crystal & case & method & remark & log10 of the uptake rate ratio of Mo(110) to Ta$_2$O$_5$ at 250 °C & log10 of the uptake rate ratio of Mo(110) to Ta$_2$O$_5$ at 400 °C & log10 of the uptake rate ratio of Mo(110) to Ta$_2$O$_5$ at 550 °C \\
\hline
bare Mo(110) versus amorphous Ta2O5 with 4.7 OH per nm² & initial uptake of MoO2Cl2 after the inhibitor aniline (100 Pa; a layer with a one-molecule gap in each cell wherever it stays), precursor at 10 Pa & transition-state theory on optB88-vdW//r2SCAN+rVV10 (no better than guessing on published processes) & r2SCAN+rVV10 missed its lab check on sticking probabilities; first steps on ideal surfaces, not a film's selectivity; one patch of a glass that a learned potential made; the slab has a lower form; this approach missed its lab check on selectivity; uptake on Mo(110) may be too high; uptake on Ta2O5 may be too low & 4.2 & 4.3 & 4.3 \\